Simulation summary

* Ta$_{17}$PdLi$_{18}$O$_{36}$ (space group P3m1): DFT (r2SCAN) E$_{form}$ -2.52 eV atom⁻¹
* RhNi$_{3}$Si$_{8}$ (space group Pm$\bar{3}$m): DFT (r2SCAN) magnetization M 0.00 μB per atom
* AgC4N3 (space group Ima2): DFT (r2SCAN) clamped-ion permittivity ε$_{∞}$ computed with the r2SCAN functional 3.38
* CuZr$_{3}$O (space group Cmcm): DFT (r2SCAN) ρ 7.14 g/cm^3, decomposition energy ΔE$_{d}$ (compound minus competing phases) 8 meV atom⁻¹, cohesive energy 6.04 eV atom⁻¹, DOS at E$_{F}$ 0.74 per eV per atom
* MnGaSi (space group P4/nmm): DFT (r2SCAN) elongation of the equilibrium crystal shape 1.243, Wulff shape flatness 1, relative area of the most exposed facet family in the Wulff construction 58 %, area-weighted mean surface energy from the Wulff construction 1.30 J/m^2, formation energy of a 5 nm nanoparticle -0.028 eV atom⁻¹, Wulff crystal sphericity 0.94
* rhombohedral double perovskite BiBa$_{2}$SbO$_{6}$: hybrid DFT (HSE06) calculated band gap E$_{g}$ 2.85 eV
* Sb$_{2}$Te$_{2}$S (space group R$\bar{3}$m): r2SCAN+rVV10 vacuum level offset ΔE$_{vac}$ between the two sides of an isolated layer 0.00 eV
* Na2CeCu2Te4 (space group C2/m): r2SCAN+rVV10 calculated band gap E$_{g}$ 0.00 eV
* Lu$_{3}$Si$_{4}$ (space group Immm): DFT (r2SCAN) magnetization M 0.00 μB per atom
* Zn$_{2}$Cu$_{3}$La$_{2}$ (space group Cmcm): DFT (r2SCAN) volume per atom 19.8 Å3/atom
* Na$_{2}$GeTeO$_{6}$ (space group P$\bar{3}$1c): HSE06+D3 magnetization M 0.00 μB per atom
* Al$_{4}$Nb$_{11}$ (space group P2/m): DFT (r2SCAN) ρ 7.19 g/cm^3, decomposition energy ΔE$_{d}$ (compound minus competing phases) 30 meV atom⁻¹, cohesive energy 5.92 eV atom⁻¹, DOS at E$_{F}$ 0.78 per eV per atom
* TaGaSr$_{2}$O$_{6}$(211) slab (space group I4/m): DFT (r2SCAN) surface energy γ 1.42 J/m^2
* Cr7TiO12 (space group P1): DFT (r2SCAN) maximum on-site magnetic moment 2.39 μB, μ$_{0M}$ 0.12 T, energy advantage of parallel spin alignment over the best alternative arrangement -65 meV per magnetic atom
* TaTiB$_{3}$ (space group Cmcm): DFT (r2SCAN) magnetization M 0.00 μB per atom
* ZnSnC$_{8}$O$_{8}$N$_{12}$H$_{20}$Cl$_{4}$ (space group P$\bar{1}$): HSE06+D3 calculated direct gap E$_{g}$^dir 4.63 eV, calculated E$_{g}$ (with SOC) 4.57 eV, ρ 2.11 g/cm^3, decomposition energy ΔE$_{d}$ (compound minus competing phases) 47 meV atom⁻¹